Task: estimate the DFT-PBEsol result for monoclinic Al4GeO8(001) surface (C2/m) (thickness t = 7.6 Å).
Answer: electron affinity 4.8 eV

Q: What does DFT-PBEsol give for monoclinic zirconia(001) surface (thickness t = 10.6 Å)?
A: The electron affinity is 3.3 eV.
As measured, ZrO2 (phase not stated) has an electron affinity of 2.5 eV.

Q: What does PBE0@PBE give for an atomically thin sheet of rhombohedral SnBiSbS4 (R3m) (2-layer) (remark: doubtful)?
A: The electron affinity is 4.9 eV.

Q: What does PBE+D3(BJ) give for a sheet of Ga2TeSe (R3m) (2 layers) (remark: doubtful)?
A: The electron affinity is 3.9 eV.

Task: estimate the DFT-PBEsol result for the (010) surface plane of alumotantite (aluminum tantalate) (thickness t = 16.9 Å).
Answer: electron affinity 3.8 eV

Q: What does vdW-DF-C09 give for an atomically thin sheet of triclinic Zr3Se2S4 (P-1) (2-layer)?
A: The electron affinity is 5.3 eV.

Task: estimate the DFT-PBE result for rhombohedral InGaSe3(11-20) surface (R3c) (thickness t = 13.6 Å).
Answer: electron affinity 5.2 eV

Q: What does DFT-PBEsol give for α-lead fluoride(010) surface (Pnma) (thickness t = 3.9 Å)?
A: The electron affinity is 2.3 eV.

Q: What does vdW-DF2 give for the (110) surface plane of cubic C (carbon) (Fd-3m) (H-passivated thin film, t = 8.8 Å)?
A: The electron affinity is 0.8 eV.

Task: estimate the hybrid DFT (HSE06) result for B4 magnesium oxide(11-20) surface (thickness t = 9.9 Å).
Answer: electron affinity 2.1 eV
Experiment gives MgO (Fm-3m) an electron affinity of 1.2 eV.

Q: What does WC give for monoclinic CdSbS2Br(010) surface (C2/m) (thickness t = 5.9 Å)?
A: The electron affinity is 4.7 eV.

Q: What does PBE0@PBE give for an atomically thin sheet of P-gold(I) bromide (2-layer)?
A: The electron affinity is 2.8 eV.

Q: What does DFT-PBE give for trigonal Li2FCl(11-20) surface (P3m1) (thickness t = 7.1 Å)?
A: The electron affinity is 1.7 eV.

Q: What does hybrid DFT (HSE06) give for the (010) surface of Li2CoTiO4 (C2/m) (5.9 Å film)?
A: The electron affinity is 2.6 eV.

Q: What does DFT (r2SCAN) give for the (001) surface plane of tetragonal MgC2 (magnesium acetylide) (I4/mmm) (thickness t = 14.1 Å)?
A: The electron affinity is 4.5 eV.

Q: What does HSE06@PBE give for a (010)-oriented film of InGaAlAs3 (~10 Å thick ({100} of the parent tetragonal lattice), outermost As replaced by P)?
A: The electron affinity is 4.0 eV.

Q: What does DFT-PBEsol give for a (0001) film of Si3N4 (about 7 Å thick, with P for the outermost N)?
A: The electron affinity is 4.4 eV.

Task: estimate the DFT (LDA) result for an atomically thin sheet of monoclinic SnPtS4 (C2/m) (1-layer-thick film).
Answer: electron affinity 5.2 eV

Task: estimate the DFT (LDA) result for the (11-20) surface of ZnSiN2 (R3m) (7.6 Å film).
Answer: electron affinity 4.5 eV

Task: estimate the DFT-PBE result for rhombohedral ordered AlAs0.75Sb0.25(11-20) surface (R3m) (thickness t = 10.4 Å).
Answer: electron affinity 4.4 eV

Q: What does DFT-PBE give for the (100) surface of CaMgH4 (P21/m) (5.8 Å film)?
A: The electron affinity is 2.9 eV.

Q: What does HSE06@PBE give for the (110) surface of rock-salt MgS (Fm-3m) (5.5 Å film)?
A: The electron affinity is 3.6 eV.

Task: estimate the DFT-PBE result for orthorhombic Ga3P2Sb(010) surface (Imm2) (thickness t = 18.2 Å).
Answer: electron affinity 4.0 eV

Q: What does HSE06@PBE give for an atomically thin sheet of monoclinic Sn3PtSe8 (C2/m) (2-layer)?
A: The electron affinity is 4.9 eV.